First-principles data

Compound	Case	Method	min. Ru-Al bond distance [Å]	Maximum Ru–Al bond length [Å]	Shortest Ru–Ru bond length [Å]	Largest bonded Ru–Ru distance [Å]	Surface–adsorbate Ru–F bond length [Å]
bare RuAl(110) surface	surface Ru atom (bonded to 6 Al and 4 Ru, and to F of the adsorbate; level with the adsorbate-free surface's top heavy atom) beside intact adsorbed TiF4, coverage 1.00 per nm²	r2SCAN+rVV10	2.55	2.65	2.95	3.06	2.18